Computed values

monoclinic hafnium dioxide (space group P21/c), Ru dopant on a Hf site (Ru_Hf), N↑ − N↓ equivalent to 3 μB at q = +1 and 2 μB at q = 0 | DFT (r2SCAN) (remark: such values missed their lab check) | relaxation energy (charge +1, from the geometry of charge 0): 0.69 eV | Huang Rhys factor (charge +1, from the geometry of charge 0): 14 | effective phonon energy (charge +1, along the +1/0 configuration coordinate): 39 meV | relaxation energy (charge 0, from the geometry of charge +1): 0.74 eV | Huang Rhys factor (charge 0, from the geometry of charge +1): 15 | effective phonon energy (charge 0, along the +1/0 configuration coordinate): 40 meV
Ru(EtCp)2 adsorbed on bare Ir(111), intact molecule, surface coverage 0.98 nm^-2 | r2SCAN+rVV10 (remark: partly dissociated, with a bond stretched by over 18%; at best metastable, as a reacted form is lower in r2SCAN+rVV10) | net Bader charge on the adsorbate: 0.31 e | work function change on adsorption: -2.25 eV
lone gold (Au) atom on free-standing pristine graphene, lattice stretched 4% in both in-plane directions | HSE06+rVV10 on r2SCAN+rVV10 geometries (remark: the same calculation in r2SCAN+rVV10 missed its lab check) | binding energy (at its deepest site, against the free atom, positive if bound): 0.38 eV | energy relative to the free atom (at the transition state for passing through): 9.05 eV
α-cristobalite SiO2(101) with 4.9 single silanols per nm², band of the Mo-O stretch of O bonded to Mo and Si (mixed with the Si-O stretch of O bonded to Mo and Si; one mode per cell) at the reacting site before the step O-MoCl4* + H2O → O-MoCl3(OH)* + HCl (earlier: MoCl5 binds at O-H and loses Cl as HCl), 1.6 nm² cell | DFT-PBEsol | mean length of the stretching bonds: 1.792 Å